DFT results

At the r2SCAN+rVV10 level, near-interface regular Zn–O bond, a-Al2O3 on a-InGaZn4O7 (0.1 Å into the amorphous InGaZn4O7 from interface 2, total charge 0, reaction: Zn-O + H2O → Zn-OH + H-O) (remark: one path at one site in one model; the bonds that change differ from those named; an end point may not be fully relaxed; the path dips below its end; not checked against measurements) shows a relative energy of the final state (zero: separated neutral site and H2O gas molecule) of 0.35 eV.
At the HISS level, a regular Si-O bond near the interface of HfO2/SiO2 on Si0.75Ge0.25(001) strained to Si (0.5 Å into the amorphous SiO2 from interface 1, the upper (001) face of Si0.75Ge0.25 against SiO2, total charge 0, reaction: Si-O + H2O → Si-OH + H-O) (remark: one path at one site in one model; may include a change elsewhere in the stack; the end differs between HSE06 and r2SCAN; not checked against measurements) shows a relative energy of the final state (zero: separated neutral site and H2O gas molecule) of 0.04 eV.